formula; case; theory; remark; (-1/-2) charge transition level above the VBM of monolayer WS₂ [eV]
interstitial O defect in the near-interface region of an amorphous HfO₂/monolayer WS₂ stack; 0.1 Å into the monolayer WS2 from interface 1, bonded to 1 S at charge 0, bonded to 1 H + 1 Hf at charge -2; r2SCAN+rVV10; "one site in one model; one charge is only metastable; the defect moves or rebonds away from this site; the same calculation in HSE06 missed its lab check"; -0.12